{"formula": "Sb2I2F11", "sg": "C2", "xc": "r2SCAN+rVV10", "nearest neighbours (Sb–F) [Å]": 1.87, "nearest neighbours (I–I) [Å]": 2.63}